First-principles data

[r²SCAN+D3(BJ)-ATM] α-Si3N4 (P31c), cadmium substituting for silicon (site 2 of 2), 1/12 substitution (remark: doubtful: the cell isn't fully relaxed): net spin magnetisation per cell = 2 Bohr magnetons, largest atomic spin magnetic moment = 0.398 Bohr magnetons
[HLE16] orthorhombic CaTiO3 (Pnma), Ta substituting for Ti, 25% Ta (remark: doubtful): net spin magnetisation per cell = 1.003 Bohr magnetons, largest atomic spin magnetic moment = 0.418 Bohr magnetons
[HSE] Al4CN2O (I-42m), neutral nitrogen antisite on the carbon site, supercell of 40 atoms (remark: doubtful): net spin magnetisation per cell = 0.000 Bohr magnetons, largest atomic spin magnetic moment = 0.000 Bohr magnetons
[r²SCAN+rVV10] Cu3KSe2 (C2/m), nickel substituting for copper (9-fold site), 1/18 substitution: net spin magnetisation per cell = 1 Bohr magnetons, largest atomic spin magnetic moment = 0.729 Bohr magnetons